Computed values

r²SCAN run on half-Heusler YPtSb, (110) surface plane, YPtSb-terminated, with YPtSb beneath finished: outer atoms move out from slab middle (Y) = -0.02 Å, outer atoms move out from slab middle (Pt) = -0.22 Å, outer atoms move out from slab middle (Sb) = 0.13 Å
r2SCAN with HSE06 band edges run on Ba4MgSi2N6 (#70), missing nitrogen atom, site 32h at 0.09 0.37 0.44 (remark: further charges may be stable) finished: emission width at 300 K (electron capture at charge +2) = 0.52 eV
r2SCAN with HSE06 band edges run on Sr2ZnS3 (#62), lanthanum atom occupying a strontium lattice site, site 4c at 0.08 0.25 0.21, in the growth that favours it most (remark: further charges may be stable) finished: formation energy with Fermi level in mid gap = -0.48 eV
r²SCAN run on Zn3MnSe4 (#121), (001) surface plane, terminated by a half layer of Zn, with 2 Se beneath finished: tensile surface stress averaged over directions = -0.2 N/m